Computed values

| Formula | Symmetry | Case | Theory | Remark | E$_f$ [eV atom⁻¹] |
|---|---|---|---|---|---|
| Sn$_3$Ag$_2$Ba | P6/mmm | - | DFT-HSE06 | - | -0.3 |
| PtPd$_2$Y$_3$Li$_3$Si$_3$ | Imm2 | - | PET-OMAD-S (machine-learned potential) | - | -0.8 |
| Ga$_3$W$_2$ | P-1 | - | AM05 | doubtful: it includes the strain energy of another functional's geometry | 0.1 |
| Zn$_5$CaSe$_6$ | C2/m | - | DFT-r2SCAN | - | -0.8 |
| AlInSe$_2$ | R-3m | - | DFT-r2SCAN | - | -0.7 |
| In$_6$Rh$_4$Ti$_3$Sc$_3$ | Amm2 | - | GAM | - | -0.4 |
| C14H20CuF12N2O2 | P2/c | - | rVV10 | - | -0.7 |
| Au$_3$Ni$_3$Sc$_5$Mg | Imm2 | - | DFT-r2SCAN | - | -0.6 |
| Ti3Ru2In3 | P-62m | - | DFT-r2SCAN | - | -0.4 |
| Pd$_2$HfTe$_3$Se$_3$ | P3m1 | - | DFT-r2SCAN | - | -0.6 |
| TcSr$_2$O$_4$ | I4/mmm | - | MACE-MPA-0 (machine-learned potential) | - | -2.4 |
| PtVSe₄ | C2/m | - | MS2 | doubtful: it includes the strain energy of another functional's geometry | -0.5 |
| Ag2CuInS4 | Aem2 | - | DFT-r2SCAN | - | -0.3 |
| Sc2Al3SiGe | P-1 | P-1 order with 100% unlike pairs | DFT-r2SCAN | - | -0.5 |
| InNi$_5$As | P4/mmm | - | DFT-PBEsol | - | -0.2 |
| Y$_4$AsP$_2$Sb | Imma | Imma ordering, 62% unlike pairs | DFT-PBEsol | - | -1.5 |
| Cd$_2$Mg$_2$TeSe$_3$ | Cm | - | DFT-HSE06 | - | -1.0 |
| SnPS$_3$ | R-3 | - | rev-vdW-DF2 | - | -0.4 |
| Pd$_2$RuV | P4/mmm | - | DFT-HSE06 | doubtful: it includes the strain energy of another functional's geometry | -0.2 |
| In$_2$NP | P3m1 | P3m1 ordering, 12% unlike pairs | DFT-PBEsol | - | 0.0 |
| Zr2V2C3N | R-3m | - | DFT-PBEsol | - | -0.8 |
| Re$_2$NbS$_3$Se$_3$ | P3m1 | - | PET-OMat-S (machine-learned potential) | doubtful: it includes the strain energy of another functional's geometry | -0.4 |
| Pb$_3$Pt$_3$Se$_5$Te | P3m1 | - | MS0 | doubtful: it includes the strain energy of another functional's geometry | -0.2 |
| Pt$_3$SSe$_5$ | P31m | - | DFT-r2SCAN | doubtful: it includes the strain energy of another functional's geometry | -0.4 |
| Ni3Ir2PtCu9 | Cm | - | DFT-HSE06 | doubtful: it includes the strain energy of another functional's geometry | 0.0 |
| Cu$_2$Ge | Fm-3m | - | DFT-r2SCAN | - | 0.1 |
| Zr$_2$N$_2$Te | Immm | - | DFT-HSE06 | doubtful: it includes the strain energy of another functional's geometry | -1.6 |
| Ga$_5$AlCu$_2$La$_2$ | Amm2 | - | DFT-PBEsol | - | -0.6 |
| PtCo$_4$Fe | P6/mmm | - | DFT-HSE06 | doubtful: it includes the strain energy of another functional's geometry | -0.2 |
| ZrMoSi2C4 | P3m1 | P3m1 order with 10% unlike pairs | mBEEF | doubtful: it includes the strain energy of another functional's geometry | 0.0 |
| IrLi$_2$AgH$_6$ | P-3m1 | - | DFT (LDA) | - | -0.4 |
| Sn$_2$Cu$_2$YCa | P-3m1 | - | SOGGA | - | -0.6 |